According to r²SCAN, interstitial H near the interface of SiO2 on 4H-SiC(11-20) (4.3 Å into the amorphous SiO2 from interface 1, bonded to 1 O at charge +1, bonded to 1 Si at charge -1) (remark: one site in one model; a metastable level in HSE06; its rebonding leaves an atom further out short of a bond; the H stays a proton, with its electrons on the stack's own atoms; the same calculation in HSE06 missed its lab check) has an E_t − E_v (0/-1), 4H-SiC of 1.59 eV.